DFT results

Crystal & Space group & Theory & Im(ñ) of the film at 365 nm & Re(ñ) of the film at 365 nm \\
\hline
Sr2Mn2O5 & Pbam & r2SCAN+U with the gap of HSE06, with independent particles & 0.26 & 2.85 \\
tetragonal Fe2Ge2Nd & I4/mmm, #139 & r2SCAN, with independent particles & 2.00 & 2.71 \\
monoclinic As3Sc7Te6 & C2/m, #12 & r2SCAN+rVV10, with independent particles & 1.98 & 2.77 \\
ScIrSb & F-43m & r2SCAN, with independent particles & 2.28 & 3.07 \\